Calculated properties

O₂* dissociation to 2 O* on Ru(0001) + 3.1 Me-amd/nm² (1.59 nm² cell, Me-amd: N,N'-dimethylacetamidinate) was studied in harmonic transition-state theory on optB88-vdW//rev-vdW-DF2 (remark: the same calculation in rev-vdW-DF2 missed its lab check on clean surfaces' barriers), where its log₁₀ of the forward rate constant k_f (s⁻¹) at 200 °C equals 12.7, its log₁₀ of the forward rate constant k_f (s⁻¹) at 300 °C equals 12.8, its log₁₀ of the forward rate constant k_f (s⁻¹) at 400 °C equals 12.8 and its common logarithm of the rate constant of the back reaction in s⁻¹ per site, at 300 °C and unit coverages equals -17.1.
CH₂CN adsorbed on the Al-terminated NiAl(100) surface was studied in rev-vdW-DF2 (remark: this method missed its lab check), where its reaction energy to form it from the gases CH₄, NH₃ and H₂ equals 1.19 eV.
Within HSE06 on r²SCAN geometries, Pb-doped 4H-SiC (P6₃mc, 1.3×10²¹ cm⁻³, 2.78% of C sites substituted) (periodically repeated neutral dopants, h site coordinated by 4 Si, r2SCAN lattice constants of the pristine host, site symmetry 3m, no SOC) (remark: not checked against measurements; another form is close in energy, and other methods may prefer it; other states lie between the host-like edges) is found to have a calculated doped-supercell band gap (filled to empty bands, sampled k-points) of 1.416 eV.
the surface reaction CHCHCCHCCHCH* → CHCHCCHC* + C₂H₂* on η2 CuAl(001) (Al/Cu termination, b < c < a setting) was studied in optB88-vdW//rev-vdW-DF2 (remark: the same calculation in rev-vdW-DF2 missed its lab check), where its barrier height from the adsorbed reactant to the transition state equals 2.25 eV.
A surface W atom (bonded to 10 W, and to S of the adsorbate; level with the adsorbate-free surface's top heavy atom; one of 3 alike) beside reacted SF4 (split into S (on W) and 4 × F (on W)) on clean (110) surface of tungsten (areal coverage of 0.88 per square nanometer) was studied in r²SCAN+rVV10 (remark: other products may be lower), where its W-W bond length (min) equals 2.65 angstrom, its d_max(W–W) equals 3.32 angstrom and its substrate–adsorbate bond distance d(W–S) equals 2.41 angstrom.
The Hf–Hf complex (HfSi–HfSi) in β-silicon nitride (charge -1, spin 1/2, about C1 symmetry, nucleus: Hf with 5 N at 1.98 to 2.79 Å, part of the defect and with the most spin, mean of 2 alike) was studied in r²SCAN on HSE06 geometries (remark: hardly checked against measurements for such a metal; the orbital term is left out, and may be large; the isotropic part lacks core polarization), where its isotropic hyperfine coupling constant of ¹⁷⁷Hf equals 38.3 MHz and its axial part (A∥ − A_iso)/2 of the ¹⁷⁷Hf hyperfine tensor equals 15.2 MHz.
diffusion of the pair of substitutional Ti and a vacancy on Si sites in bulk C11b WSi2 was studied in RPBE (remark: not checked against measurements), where its diffusion barrier equals 1.17 eV.
Within RPBE//r²SCAN+rVV10, the etch step *RuCl2 + *Cl → RuCl3(g) (the Ru is an adatom, and takes Cl from the terrace) on RuAl(110) with 1.0 Cl per nm² on its terrace (1.00 nm² cell) (remark: not checked against measurements; its electronic state is in doubt; r2SCAN+rVV10's magnetism here may be an artefact; the open-shell product is less sure) is found to have an overall activation barrier including product desorption (maximum energy increase from any state to a subsequent one) of 3.66 eV.
Within r²SCAN ΔSCF on r²SCAN+rVV10 geometries, a Cl atom (in ClO2W; bonded to W) of reacted WO2Cl2 (split into ClO2W (on Cu) and Cl (on Cu)) on clean (111) surface of copper (areal coverage of 1.14 per square nanometer) (remark: its lab check passed, but had no case like this; other products may be lower) is found to have a Cl 2p3/2 binding energy (referenced to the Fermi level, calibrated to one measured line) of 198.97 eV.
Within LAK on r²SCAN geometries, a Ga atom (bonded to 4 O at 1.82 to 1.87 Å) in amorphous ternary oxide containing indium and gallium in a mole ratio of 1 to 2 (quenched sample no. 8, free of defects) (remark: such values missed their lab check; a learned potential made the glass; the sign means little, as η is near 1) is found to have a NQCC C_Q for Ga-71 of 9.2 MHz.
Within r²SCAN, a Ge atom occupying an Y lattice site (GeY) in cubic yttria (Ia3̄, #206) (Y site in a shell of 6 O, mean radius 2.28 Å, charge states -1 and -2 with net moments of 0 μB and 1 μB respectively, the -1 state being metastable) (remark: one vibration describes it poorly; the host also self-traps holes; such values missed their lab check) is found to have a PL FWHM (0 K, hole capture, initial charge -2) of 0.42 eV.
Within r²SCAN molecular dynamics, one impact of a neutral 35 eV Ar atom on monoclinic HfO₂(1̄11) after fluorination to a coverage of 18.3 F/nm² (along the surface normal, aimed 0.1 Å off the outermost atom (F), line of flight 0.08 Å from F located 1.8 Å above the top and 0.69 Å from Hf at the top, substrate at 0 K, depths positive below the host's highest atom, negative above) (remark: the total energy wasn't well conserved; one trajectory, not a mean) is found to have a potential energy gained by the system at time 82.7 fs of 17.42 eV, a potential energy gained by the system at time 124 fs of 19.29 eV, a potential energy gained by the system at time 166 fs of 18.69 eV, a potential energy gained by the system at time 208 fs of 17.31 eV and a potential energy gained by the system at time 502 fs of 12.98 eV.
Within r²SCAN, an added fluorine atom in amorphous Ta₅₀C₂₅N₂₅ (model-averaged, top saddle of the lowest-energy percolating diffusion path) (remark: a learned potential made the glass) is found to have a r_min from F to the host of 2.08 angstrom and a CN of F of 5.
the formation of RhH(CH₂CHCH₂)(SiH₃)(CO)₂ from Rh(CH₂CHCH₂)(CO)₂ and SiH₄ by gas-phase oxidative addition was studied in transition-state theory with Eckart tunneling on CCSD(T)//ωB97X-D3(BJ) (remark: the same calculation in ωB97M-V missed its lab check on rates; a lower saddle may exist; part of the path wasn't followed, so the barrier may be higher; may be far slower at low pressure; its basis overbinds saddles with such heavy atoms, so the barrier is probably too low), where its log10 of the high-pressure-limit rate constant (cm³ molecule⁻¹ s⁻¹) at 100 °C equals -14.8, its log10 of the high-pressure-limit rate constant (cm³ molecule⁻¹ s⁻¹) at 200 °C equals -14.5, its log10 of the high-pressure-limit rate constant (cm³ molecule⁻¹ s⁻¹) at 300 °C equals -14.3 and its log10 of the high-pressure-limit rate constant (cm³ molecule⁻¹ s⁻¹) at 400 °C equals -14.1.
Within r²SCAN on r²SCAN+rVV10 geometries, the reaction La-O + H2S → La-SH + H-O of one molecule with one La-O bond in La₂Si₂O₇ in non-crystalline form (one 2.64 Å bond screened for low saddle-point and product energies, nearest neighbours 9 O for the attacked La and 3 La for the leaving O, whose remaining bonds lie 95° and 138° from this one) (remark: barely checked against measurements; a learned potential made the glass; other bonds change too; probably about 0.2 eV too low, to judge by coupled cluster on molecules; the search is unsure in glasses with a metal; the attacked bond doesn't fully break) is found to have a TS energy (relative to the isolated molecule and bare glass) of -0.06 eV and an activation barrier ΔE‡ referenced to the molecule's most stable precursor state at the bond of 0.18 eV.
The Mg–Si complex (MgAl–SiAl) in θ-aluminum oxide (charge -1, spin 1/2, on the Al site with 4 O at a mean 1.77 Å and the Al site with 6 O at a mean 1.93 Å, about C1 symmetry, nucleus: Al with 4 O at 1.77 to 1.82 Å, 2.56 Å from the atom with the most spin) was studied in HSE (remark: this charge is never the stable one; the isotropic part lacks core polarization), where its isotropic ²⁷Al HFCC equals 132 MHz and its b(²⁷Al) = (A_∥ − A_iso)/2 equals 14.5 MHz.